Sn2CuPd2Au (P3m1, trigonal), uniaxially strained by -0.5% along [1-100] by HSE06 -> calculated band gap 0.00 eV
ZnSr3O4 (Amm2, orthorhombic) by LDA (remark: doubtful) -> direction-averaged hole mass m_h (harmonic mean) 3.643 m0
Ag2Zn2AlGaSe6 (P1), -1.5% uniaxial strain along [010] by PBEsol (remark: doubtful: the gap is so narrow that the bands may be inverted) -> electron effective mass 0.07 m0
RaMoF6 (R-3m) by PBEsol+SOC -> largest on-site spin moment 1.665 μ_B, largest absolute orbital contribution to an atom's magnetic moment 0.405 μ_B
cadmium(II) sulfide (CdS) (R3m, rhombohedral), under 3 GPa by r2SCANh -> calculated band gap 2.30 eV; vs lab value: CdS (P63mc) at ambient pressure: band gap 2.4 eV (bulk)
Ag6SeO6 (R-3, rhombohedral), -2% (11-20) biaxial strain by r2SCAN -> c lattice constant 6.352 Å, theoretical density 7.784 g/cm³, mean nearest-neighbor separation 1.994 Å, minimum first-shell distance around O 1.836 Å, largest O–ligand distance in the first coordination shell 1.838 Å, ε_⊥ (normal to the (11-20) plane) 2.530 %
NaIn3As2Se2 (P-4m2) by PBEsol (remark: doubtful: the gap is so narrow that the bands may be inverted) -> electron effective mass 0.04 m0
GaVF3 (Pm-3m, cubic), +2% biaxial strain in (001), no Poisson relaxation by HSE06 -> largest on-site spin moment 2.429 μ_B, total energy per atom referenced to zero strain 6.270 meV atom⁻¹, average of the two in-plane principal stresses (tension taken as positive) 3.329 GPa
Ta6AlGa (Amm2) by BEEF-vdW (remark: doubtful: it includes the strain energy of another functional's geometry) -> enthalpy of formation -0.13 eV/atom
FeLuNO (P4/mmm, tetragonal), ferromagnetic alignment by rev-vdW-DF2 -> volume 11.6 A^3/atom
yttrium sesquiselenide (Y2Se3) (Ia-3, cubic) by r2SCAN -> calculated direct gap E_g,dir 2.215 eV
Sc3Fe2Mn6Ni (R-3m) by PBEsol -> density of states N(E) averaged over approximately E_F ± 0.4 eV 1.264 states/eV per atom, spin polarization near the Fermi level -0.23 %, largest on-site spin moment 1.626 μ_B
Ni5Ir2Fe3 (P3m1, trigonal), uniaxially strained by +3% along [0001] by r2SCAN -> total magnetic moment per atom 1.28 Bohr magnetons per atom
MoVP2 (P63/mmc, hexagonal) by MS2 -> calculated band gap 0.00 eV
PbCdAg2SSe3 (Amm2, orthorhombic) by r2SCAN -> enthalpy of formation -0.30 eV/atom
Rh3Te4 (C2/m, monoclinic), at the lattice parameters of Ti3Te4 by r2SCAN -> density of states N(E) averaged over approximately E_F ± 0.2 eV 0.361 states/eV per atom
phosphorus(V) oxide (P2O5) (C2/c, monoclinic) by r2SCAN -> theoretical density 3.277 g/cm³, mean nearest-neighbor separation 1.584 Å, lattice parameter a 11.76 Å, lattice parameter b 5.325 Å, c lattice constant 5.056 Å, ∠(a, c) of the conventional cell 114.7 deg; vs lab value: P2O5 (H-form, R3c): density 2.3 g/cm³
Al2Mg3Co6Si (Immm, orthorhombic) by r2SCAN -> density of states N(E) averaged over approximately E_F ± 0.4 eV 0.417 states/eV per atom
barium sulphide (BaS) (P63mc, hexagonal) by HSE06 -> calculated direct gap E_g,dir 3.582 eV; vs lab value: BaS (NaCl structure, Fm-3m): smallest direct gap 3.94 eV (2 K, at X)
As3N5 (C2/c, monoclinic), under 5 GPa by HSE06 -> calculated direct gap E_g,dir 3.791 eV, direction-averaged hole mass m_h (harmonic mean) 0.966 m0
Al3Ir3Si (R-3m, rhombohedral), at the lattice parameters of Co3Al3Si by PBEsol -> density of states N(E) averaged over approximately E_F ± 0.2 eV 0.357 states/eV per atom, G_H 153.6 GPa, VRH-averaged elastic modulus E 411.1 GPa, C11 683.6 GPa, C12 340.7 GPa, C13 275.1 GPa
Ni9FeMn2 (P-3m1, trigonal) by PBEsol -> volume 10.7 A^3/atom
C5As4 (R3c, rhombohedral), under 2 GPa by HSE06 -> calculated band gap 0.00 eV
Mg2SnZnSe4 (C2/m) by r2SCANh -> calculated band gap 0.61 eV
Ca2RuCuO6 (R3) by PBEsol+DMFT -> calculated band gap 0.00 eV
actinium(III) oxide (Ac2O3) (P-3m1, trigonal), -3% (0001) biaxial strain by PBEsol -> electron effective mass 0.31 m0
CSi5 (C222, orthorhombic), +3% (010) biaxial strain by r2SCAN -> total energy per atom referenced to zero strain 20.14 meV atom⁻¹, average of the two in-plane principal stresses (tension taken as positive) 6.349 GPa
Ag3K3SbAs (R3m, rhombohedral), under 4.5 GPa by HISS -> absorption edge at α = 10 μm⁻¹ 2.277 eV, reflectivity R(λ = 589 nm) 31.86 %, n at 589 nm 3.559, optical constant k at λ = 589 nm 0.328, n at 193 nm 1.342, optical constant k at λ = 193 nm 1.547
SnO2 (I4/m), on the lattice of PbO2 by PBEsol -> electron effective mass 0.27 m0; vs lab value: unstrained SnO2 (P42/mnm): electron mass 0.3 m_e (density-of-states)
AgCeCu2 (P63/mmc), on the lattice of MgCeCu2 by PBEsol -> calculated band gap 0.00 eV
MoV2 (P63/mmc, hexagonal) by SevenNet-0 (machine-learned potential) -> G_H 25.86 GPa, VRH-averaged elastic modulus E 74.64 GPa, C11 242.0 GPa, C12 201.4 GPa, C13 206.7 GPa, C33 258.7 GPa
RhIr2Fe (I-4m2, tetragonal) by LDA -> M_orb for the most magnetic atomic species 0.110 μ_B